Computed values

Cr₃Al₄ (space group No. 139) was studied in r2SCAN, where its total magnetic moment per atom equals 0.29 Bohr magnetons per atom. Neutral interstitial Sn (Snᵢ) in SnGe₅Se₃Te₃ (space group No. 8) (36-atom supercell, referenced to the pure elements) was studied in PBEsol (remark: doubtful: a label or description may not fit the structure that was computed), where its formation enthalpy equals 1.80 eV. A neutral Au monovacancy (VAu) in AuAg₃ (space group No. 12) (Ag-rich case, periodic cell with 36 atoms) was studied in vdW-DF-C09 (remark: doubtful: it includes the strain energy of another functional's geometry), where its formation enthalpy equals 1.32 eV. Within r²SCAN+SOC, Ra₂LuMoO₆ (space group No. 225) is found to have a near-Fermi-level density of states (DOS, window half-width ≈ 0.4 eV) of 0.416 states/eV per atom.